Simulation summary

An antimony atom occupying a tin lattice site in SnSi5 (P2/m) (1-in-4 replacement) was studied in MACE-MPA-0 (machine-learned potential), where its substitution energy equals 0.07 eV. Within DFT-PBEsol, a zinc atom occupying an aluminum lattice site (site 4 of 5) in Al10MoW (P312) (1-in-30 replacement) is found to have a substitution energy of 0.46 eV. A bismuth atom occupying a selenium lattice site (6-fold site) in a sheet of LiSbSe2 (1-in-16 replacement) was studied in DFT-PBE (remark: doubtful: it includes the strain energy of another functional's geometry), where its substitution energy equals 2.10 eV. Within DFT (LDA), Pt substituting for Ni in RuNi (R-3m) (1 in 16) (remark: doubtful: it includes the strain energy of another functional's geometry) is found to have a substitution energy of -0.25 eV. Within PET-OMat-S (machine-learned potential), In substituting for Sn in TaSnSe4 (P2/m) (1 in 4) (remark: doubtful: it includes the strain energy of another functional's geometry) is found to have a substitution energy of -0.03 eV. An iron atom occupying a nickel lattice site (site 1 of 2) in Ni3CoSi8 (Cmmm) (1-in-6 replacement) was studied in DFT-r2SCAN, where its substitution energy equals 0.18 eV. Within DFT-PBEsol, a vanadium atom occupying a titanium lattice site in TiZrN2 (R-3m) (1-in-7 replacement) is found to have a substitution energy of 1.61 eV. Within DFT-PBEsol, a copper atom occupying a silicon lattice site (next to 3 Co, 6 Si and 1 Ti) in NiCoTiSi6 (P3m1) (1-in-24 replacement) (remark: doubtful: it includes the strain energy of another functional's geometry) is found to have a substitution energy of 1.02 eV. A scandium atom occupying an indium lattice site (site 3 of 3) in Al2GaIn3N6 (P3m1) (1-in-9 replacement) was studied in PET-OMat-S (machine-learned potential), where its substitution energy equals -3.52 eV. A mercury atom occupying an aluminum lattice site (next to 6 Al and 8 Ru) in Al3Ru2 (I4/mmm) (1-in-15 replacement) was studied in DFT-PBEsol, where its substitution energy equals 2.75 eV. Within PET-OMat-S+D3(BJ) (machine-learned potential), a germanium atom occupying an aluminum lattice site in AlSc3N4 (R-3m) (1-in-4 replacement) is found to have a substitution energy of 3.09 eV. Within PET-OMat-S (machine-learned potential), a cadmium atom occupying a zinc lattice site in MoSi2-type ZnTi2 (1-in-9 replacement) is found to have a substitution energy of 0.60 eV. Within DFT (LDA), a zinc atom occupying a gallium lattice site in GaZr2 (I4/mcm) (1-in-8 replacement) (remark: doubtful: it includes the strain energy of another functional's geometry) is found to have a substitution energy of 1.10 eV. A gallium atom occupying an indium lattice site in alpha-copper indium diselenide (1-in-8 replacement) was studied in DFT-PBEsol, where its substitution energy equals -0.13 eV. Within DFT-PBEsol, a tin atom occupying a germanium lattice site in Ba2Ge (Pnma) (1-in-8 replacement) is found to have a substitution energy of -0.31 eV. A sulfur atom occupying a selenium lattice site in NaCl-type strontium selenide (1-in-16 replacement) was studied in DFT (LDA), where its substitution energy equals -0.35 eV.